Calculated properties

Task: estimate the HSE06-D3(BJ)//r2SCAN+rVV10 result for the reaction Ru(PhEt)(Et-chd) → Ru(PhEt)* + Et-chd (with further changes of bonds; Ru(PhEt)(Et-chd) = (1-ethyl-1,4-cyclohexadiene)(ethylbenzene)ruthenium) on low-cristobalite SiO<sub>2</sub>(101) carrying 4.9 single (non-geminal) silanols per nm² (cell footprint 1.63 nm²) (remark: r2SCAN+rVV10 missed its lab check on barriers; a lower path may exist; other bonds change too; the saddle covers only part of the step; the saddle may be that of another motion).
Answer: energy barrier with respect to the adsorbed state 2.04 eV and transition-state level, with the zero of energy at the separated reactants 0.97 eV

Task: estimate the rev-vdW-DF2//r2SCAN+rVV10 result for the reaction O-H* + MoO2Cl2 → O-MoO2Cl* + HCl at a full inhibitor layer of butanethiol (bound by BuSH + OH* → C4H9S* + H2O; 3.8 per nm²), less one molecule per cell, on hydroxylated m-HfO<sub>2</sub>(-111) (2.3 terminal OH/nm², 2.3 bridging OH/nm²) (cell footprint 1.31 nm²) (remark: not checked against measurements; from a constrained structure, not a true saddle).
Answer: transition-state level, with the zero of energy at the separated reactants -0.66 eV, energy barrier with respect to the adsorbed state 1.01 eV and ΔE<sub>TS</sub> = E<sub>TS</sub>(with inhibitor) − E<sub>TS</sub>(without inhibitor), best site on each surface 0.89 eV

Q: What does optB88-vdW//r2SCAN+rVV10 give for the reaction [C6H6N]* + Ru(acac)2(CO)2 → acac* + [C6H6N]Ru(acac)(CO)2 (Ru(acac)2(CO)2 = bis(acetylacetonato)dicarbonylruthenium) at a full inhibitor layer of aniline (bound by aniline → C6H6N* + ½ H2; 5.4 per nm²) on clean copper (111) surface (cell footprint 1.48 nm²) (remark: not checked against measurements; a surface atom is drawn up, over an unknown barrier; from a constrained structure, not a true saddle)?
A: The transition-state level, with the zero of energy at the separated reactants is 2.06 eV and the energy barrier with respect to the adsorbed state is 2.78 eV.

Q: What does transition-state theory on rev-vdW-DF2//r2SCAN+rVV10 give for the reaction SiMe3(NMe2) → SiMe3* + NMe2* (SiMe3(NMe2) = (dimethylamino)trimethylsilane) on bare cubic-phase TaN(100) with a distortion (supercell area 1.54 nm², p<sub>gas</sub> = 10 Pa) (remark: this method missed its lab check on sticking probabilities; a structure isn't fully relaxed; its electronic state is in doubt; the ideal slab's distortion is peculiar to this cell; the product can fall back, so it assumes a further step that takes 1 s; the saddle may be that of another motion)?
A: The log10 of the net rate per site in s⁻¹ at 150 °C, ignoring competing reactions is -1.5, the log10 of the net rate per site in s⁻¹ at 250 °C, ignoring competing reactions is -4.1, the log10 of the net rate per site in s⁻¹ at 350 °C, ignoring competing reactions is -5.8 and the log10 of the net rate per site in s⁻¹ at 450 °C, ignoring competing reactions is -7.0.

Q: What does r2SCAN+rVV10 give for tetrakis(dimethylamido)hafnium adsorbed on a full inhibitor layer of aniline (bound by aniline → C6H6N* + ½ H2; 3.5 per nm²) on W(110)-(2×1)-O (0.5 ML, threefold hollow sites) (cell footprint 1.70 nm²) (remark: not checked against measurements)?
A: The adsorption energy for molecular (undissociated) adsorption, negative if favourable is -0.66 eV.

Task: estimate the transition-state theory on rev-vdW-DF2//r2SCAN+rVV10 result for tetrakis(dimethylamido)hafnium adsorbed on a full inhibitor layer of 1-hexene (bound by BuCHCH2 → C6H11* + ½ H2; 4.4 per nm²), less one molecule per cell, on clean ruthenium (0001) surface (supercell area 1.57 nm², p<sub>gas</sub> = 10 Pa) (remark: not checked against measurements; with estimated vibrations).
Answer: lg θ<sub>eq</sub> for molecular adsorption at 250 °C, with no reactions considered -7.8

Q: What does rev-vdW-DF2//r2SCAN+rVV10 give for the reaction Mo(CO)6 → Mo(CO)5* + CO* at a full inhibitor layer of benzenethiol (bound by PhSH → C6H5S* + ½ H2; 2.8 per nm²), less one molecule per cell, on bare TiN(100) (1.78 nm² cell) (remark: not checked against measurements; its electronic state is in doubt; the inhibitors move aside, over an unknown barrier)?
A: The energy barrier with respect to the adsorbed state is 1.02 eV.

Q: What does optB88-vdW//r2SCAN+rVV10 give for RuO4 adsorbed on Si(110), with one H on each top Si atom (1.25 nm² cell) (remark: not checked against measurements; a lower, reacted state exists; an electron probably moves on adsorption)?
A: The adsorption energy for molecular (undissociated) adsorption, negative if favourable is -0.41 eV.

Task: estimate the transition-state theory on HSE06-D3(BJ)//r2SCAN+rVV10 result for the reaction C10H23OSi* + H2 → C10H24OSi + H* at a full inhibitor layer of (dimethylamino)dimethyl(octyl)silane (bound by SiMe2(nOct)(NMe2) + H* → SiC10H23* + C2H7N; 2.7 per nm²) on amorphous Al2O3 with 7.2 OH per nm² (1.11 nm² cell, gas at 10 Pa) (remark: r2SCAN+rVV10 missed its lab check on layers' densities and losses; crowded by its periodic images; includes a surface proton's move; one patch of a glass that a learned potential made; the slab has a lower form).
Answer: Arrhenius activation energy at 250 °C, relative to the adsorbed state 1.76 eV and base-10 logarithm of the unimolecular rate constant from the adsorbed state in s⁻¹ at 250 °C -5.4

Q: What does optB88-vdW//r2SCAN+rVV10 give for the reaction Ru(EtCp)2 → C14H17Ru* + H* (by C-H scission; Ru(EtCp)2 = bis(ethylcyclopentadienyl)ruthenium) at a full inhibitor layer of butylphosphonic acid (bound by BuPO3H2 + OH* → PC4H10O3* + H2O; 3.4 per nm²), less one molecule per cell, on amorphous MoO<sub>3</sub> with 4.1 OH/nm² (model of the native oxide on Mo) (cell footprint 1.46 nm²) (remark: not checked against measurements; its electronic state is in doubt; may be too low, as electrons probably enter the slab's coarsely sampled conduction band; one patch of a glass that a learned potential made; the reference layer relaxed to a lower form)?
A: The energy of the adsorbed products relative to the separated reactants is -0.20 eV.

Task: estimate the transition-state theory on r2SCAN+rVV10 result for HfCl4 adsorbed on a full inhibitor layer of pyridine (bound by pyridine → pyridine*; 1.9 per nm²) on OH-terminated disordered RuO<sub>2</sub> layer on Ru(0001) at 3.8 OH/nm², modelling native ruthenium oxide (cell footprint 1.57 nm²) (remark: not checked against measurements; one patch of a glass that a learned potential made; the reference layer relaxed to a lower form; with estimated vibrations).
Answer: Arrhenius parameter E<sub>a</sub> of molecular desorption at 250 °C 2.86 eV, log10 of the pre-exponential for desorption of the adsorbed molecule without reaction, in s⁻¹, at 250 °C 18.7, log10 k<sub>des</sub> (k<sub>des</sub> in s⁻¹) for desorption of the intact molecule at 150 °C -15.4, log10 k<sub>des</sub> (k<sub>des</sub> in s⁻¹) for desorption of the intact molecule at 250 °C -8.8 and log10 k<sub>des</sub> (k<sub>des</sub> in s⁻¹) for desorption of the intact molecule at 350 °C -4.4

Task: estimate the rev-vdW-DF2//r2SCAN+rVV10 result for the reaction RuCp2 → C10H9Ru* + H* (by C-H scission, on the surface's metal atoms; RuCp2 = bis(cyclopentadienyl)ruthenium) on Mo(110), with half a layer of O in threefold hollows (2×1) (1.12 nm² cell) (remark: not checked against measurements).
Answer: energy of the adsorbed products relative to the separated reactants -0.72 eV